Relaxed structures from a DFT study of a Si dangling bond (backed by two Si and one O) near the interface of Al-doped HfO2/SiO2 on Si(001)

They can include metastable forms and reference structures, such as a clean host or a free molecule. Learned potentials proposed many of the starting structures, and made any amorphous part.

A reaction's end (Al4H5Hf30O130Si122, net moment 1 μB), relaxed in HSE06:
291
Lattice="10.8885 0 0 0 10.8885 0 1.0586 -0.7859 38.2747" pbc="T T T"
O 0.22 5.37 0.022
O 3.02 2.823 0.146
O 8.289 8.125 0.09
H 9.262 1.298 0.171
Si 9.479 9.211 0.261
Si 1.994 1.588 0.424
Si 10.001 4.253 0.509
Si 6.48 0.744 0.584
Si 1.261 6.508 0.56
Si 7.274 6.961 0.589
Si 4.148 3.858 0.685
Si 4.836 9.927 0.701
Si 8.706 0.338 1.201
Si 0.293 2.648 1.741
Si 3.018 -0.013 1.813
Si 0.126 8.138 1.762
Si 5.672 2.572 1.877
Si 2.916 5.439 1.866
Si 8.436 5.381 1.85
Si 5.701 8.123 1.878
Si 9.775 1.302 3.079
Si 7.044 4.004 3.146
Si 1.574 9.486 3.07
Si 1.586 4.019 3.185
Si 4.29 6.788 3.185
Si 9.736 6.781 3.218
Si 4.274 1.325 3.283
Si 6.995 9.404 3.319
Si 0.221 -0.059 4.459
Si 8.415 2.653 4.479
Si 0.221 5.392 4.524
Si 5.67 5.388 4.492
Si 2.916 8.152 4.498
Si 5.656 -0.046 4.583
Si 2.919 2.695 4.587
Si 8.406 8.103 4.609
Si 1.546 1.303 5.882
Si 7.048 1.328 5.873
Si 9.741 4.027 5.872
Si 4.317 4.054 5.882
Si 7.003 6.733 5.908
Si 1.583 6.764 5.862
Si 4.27 9.476 5.906
Si 9.779 9.493 5.88
Si 8.4 -0.04 7.212
Si 0.204 2.674 7.239
Si 5.671 2.683 7.223
Si 2.955 5.418 7.214
Si 0.222 8.112 7.226
Si 5.639 8.111 7.247
Si 2.913 -0.042 7.254
Si 8.379 5.375 7.251
Si 4.303 1.33 8.588
Si 9.73 1.307 8.59
Si 7.009 4.026 8.605
Si 1.594 4.053 8.56
Si 4.283 6.754 8.608
Si 9.742 6.766 8.595
Si 1.551 9.47 8.595
Si 7.024 9.501 8.563
Si 11.069 -0.065 9.944
Si 5.68 -0.027 9.939
Si 8.361 2.647 9.939
Si 2.935 2.696 9.934
Si 5.648 5.393 9.95
Si 11.138 5.41 9.928
Si 2.912 8.12 9.938
Si 8.366 8.148 9.933
Si 1.561 1.304 11.249
Si 9.762 4.011 11.214
Si 4.289 9.489 11.241
Si 4.296 4.037 11.32
Si 1.576 6.78 11.335
Si 6.993 6.795 11.273
Si 9.694 9.503 11.342
Si 7.029 1.312 11.357
Si 8.427 5.413 12.504
Si 2.956 -0.025 12.581
Si 11.06 2.623 12.594
Si 5.59 8.141 12.634
Si 5.663 2.688 12.692
Si 2.966 5.422 12.679
Si 11.072 8.149 12.674
Si 8.349 -0.051 12.776
Si 1.553 4.005 13.879
Si 7.06 4.147 13.907
Si 4.292 1.296 14.014
Si 9.695 6.748 13.965
Si 1.586 9.534 13.957
Si 9.734 1.336 14.115
Si 4.303 6.772 14.1
Si 6.908 9.462 14.075
Si 2.741 2.532 15.238
Si 10.889 5.135 15.184
Si 6.224 5.914 15.207
Si 7.882 7.639 15.152
Si 0.587 0.266 15.329
Si 8.584 3.051 15.281
Si 3.034 8.332 15.347
Si 5.263 10.548 15.421
O 9.76 4.093 15.733
O 1.641 1.43 15.761
O 4.151 9.417 15.828
H 3.35 3.192 16.417
O 0.816 5.642 16.49
H 8.231 7.963 16.551
O 7.792 2.683 16.661
O 2.261 7.799 16.687
O 5.688 0.291 16.848
O 6.118 5.431 16.771
O 11.15 10.45 16.769
Si 1.179 6.872 17.452
O 9.694 1.427 17.818
O 10.698 7.644 17.804
Si 10.499 0.082 18.142
Si 8.284 2.144 18.102
O 4.024 5.146 18.226
Si 5.573 5.589 18.268
Si 5.993 0.114 18.432
O 7.202 1.149 18.711
O 6.515 9.508 18.706
O 9.513 9.812 18.668
O 1.771 6.309 18.837
O 5.704 7.094 18.814
O 8.271 7.576 18.962
Si 9.739 8.235 18.951
O 8.527 3.283 19.22
O 6.339 4.631 19.302
O 0.652 0.409 19.35
O 4.784 0.466 19.426
Si 2.907 5.301 19.373
Si 6.799 8.107 19.426
O 2.257 3.845 19.701
Si 7.548 4.102 20.203
O 10.426 8.078 20.401
O 3.57 5.908 20.718
O 8.467 5.315 20.795
Si 11.125 0.753 20.878
O 9.497 0.976 20.95
O 6.737 8.173 21.037
Si 2.234 3.1 21.134
O 6.815 0.204 21.313
O 0.925 2.142 21.334
Hf 4.826 0.717 21.396
O 3.545 2.25 21.435
O 6.901 3.247 21.432
Si 8.277 0.453 21.848
O 0.606 10.405 21.856
Si 9.067 5.678 22.238
O 1.873 7.9 22.186
Hf 10.853 8.578 22.216
O 3.813 10.175 22.201
O 2.066 4.282 22.261
O 10.619 5.428 22.519
Hf 2.95 6.322 22.518
Al 7.583 8.472 22.483
O 8.805 9.857 22.505
O 8.935 7.294 22.636
O 8.097 1.324 23.226
O 8.145 4.8 23.275
O 5.273 1.535 23.391
Hf 6.779 2.947 23.393
O 4.161 7.553 23.499
Al 0.814 4.444 23.563
Hf 2.877 9.339 23.65
O 6.922 8.878 24.066
O 0.758 8.774 24.235
O 5.126 3.824 24.328
O 1.86 5.764 24.271
O 10.375 3.751 24.593
Hf 8.512 -0.3 24.673
O 2.676 0.356 24.662
O 10.274 0.576 24.668
O 2 3.181 24.666
Hf 3.837 2.14 24.775
Hf 8.724 5.029 25.245
Hf 5.529 7.836 25.23
O 6.91 6.113 25.293
O 7.509 3.357 25.369
O 3.933 9.197 25.422
Hf 11.203 2.069 25.452
O 10.161 6.262 25.797
O 7.572 0.791 25.887
O 4.283 6.189 25.914
Hf 11.01 8.111 26.021
O 9.271 9.258 26.024
Hf 5.694 4.677 26.146
Hf 2.459 5.144 26.074
O 4.445 1.23 26.467
O 3.849 3.698 26.618
Hf 2.977 -0.271 26.714
O 1.608 1.428 26.851
O 1.523 6.738 27.002
O 6.243 8.427 27.009
O 0.947 4.224 27.147
O 1.426 9.274 27.113
Hf 8.061 2.2 27.193
O 10.076 2.181 27.178
O 8.655 4.58 27.341
O 6.244 3.187 27.585
O 6.09 5.791 27.91
O 10.019 7.648 27.881
Hf 10.396 5.612 27.997
Hf 8.727 9.24 28.037
O 3.812 9.028 28.223
O 7.935 0.311 28.343
Hf 4.425 2.324 28.331
Hf 0.976 2.558 28.505
O 3.085 0.709 28.611
Hf 5.595 7.627 28.726
Hf 2.02 7.923 28.653
O 3.599 6.562 29.022
O 2.771 3.343 29.105
O 10.215 9.988 29.057
Hf 7.087 4.65 29.192
O 7.63 8.207 29.323
O 7.942 2.765 29.428
O 5.414 0.877 29.499
O 10.813 4.031 29.473
O 11.652 6.511 29.595
O 8.9 5.716 29.743
O 5.205 3.834 29.825
Hf 3.843 10.269 29.929
Hf 7.396 1.011 30.089
O 1.862 9.418 30.129
Hf 3.59 4.968 30.222
O 0.841 1.483 30.307
O 6.446 6.271 30.445
O 5.046 8.634 30.476
Al 8.077 7.053 30.719
Hf 10.951 -0.446 30.76
Hf 10.931 5.294 31.04
O 8.909 0.145 31.153
O 1.966 4.795 31.454
O 3.813 -0.111 31.816
O 6.556 0.272 31.839
O 4.04 6.084 31.821
Al 1.225 2.168 31.926
O 9.467 6.58 32.002
O 7.487 8.21 31.99
O 10.109 9.122 32.207
Hf 5.439 7.57 32.256
O 10.879 3.426 32.378
O 0.922 6.998 32.508
O 11.467 0.627 32.641
O 2.769 2.455 32.646
Si 5.146 -0.03 32.678
Hf 7.962 9.981 32.755
Si 10.377 7.656 32.865
O 7.296 3.425 33.17
O 6.28 6.016 33.226
O 5.672 9.436 33.244
Hf 2.551 5.987 33.259
O 3.549 7.957 33.351
O 5.107 1.344 33.5
O 9.169 1.386 33.628
O 4.708 3.889 33.574
Si 3.947 2.457 33.73
Si 6.207 4.53 33.782
Si 10.695 0.898 34.049
Si 10.962 3.677 34.046
Si 8.305 2.69 34.233
O 1.071 4.879 34.221
O 10.098 7.93 34.455
O 9.434 3.811 34.594
O 3.451 -0.472 34.685
O 7.597 -0.489 34.676
O 11.424 2.212 34.656
Si 3.215 8.821 34.696
O 1.628 8.563 34.89
O 10.677 -0.409 34.976
O 3.459 5.847 35.019
O 3.49 2.085 35.249
O 6.641 4.572 35.326
O 7.481 2.022 35.435
Si 11.032 8.932 35.383
Si 7.047 0.496 35.838
Si 3.855 0.613 35.857
O 4.028 8.205 35.941
O 5.442 0.442 36.135
Si 3.906 6.629 36.336
Si 6.409 4.978 36.848
O 5.319 6.155 36.94
O 10.931 8.739 36.961
O 2.908 0.265 37.137
O 7.77 0.193 37.242
O 7.779 5.505 37.488
O 2.829 6.512 37.517
H 10.421 2.914 37.564
O 5.916 3.671 37.631
H 5.607 8.825 37.56
